Calculated properties

[SCAN+rVV10] Al1 La2 Lu1 O6 in I4/m: median energy of the optical transitions = 8.879 eV
[DFT (PBEsol)] UNi2B2C in I4/mmm, +0.75% uniaxial strain along [110]: volume = 10.4 Å³ per atom
[mBEEF] Se1 Sn3 Te2 in I4/mmm: formation energy = -0.24 eV per atom
[DFT-LDA] SrAg2Te2 in C2/c: electron effective mass = 0.16 electron masses
[HLE16] Cd1 F6 K2 Zn1 in Fm3̄m (remark: doubtful): hole mass (harmonic mean over directions) = 1.359 m_e
[TASK] Al3 Cr4 in I4/mmm, +1.6% biaxial strain parallel to (001): magnetic moment = 1.29 μB per atom
[r2SCAN meta-GGA] In6 Sc1 Y1 in P4/mmm: lattice constant a = 4.562 Å, lattice constant c = 9.120 Å, density = 7.198 g/cm³, mean distance to the nearest neighbour = 3.189 Å
[DFT (PBEsol)] Ca2 Pt1 Rh3 in R3̄m, at 5 GPa: density of states within about 0.2 eV of the Fermi level = 0.773 states/eV per atom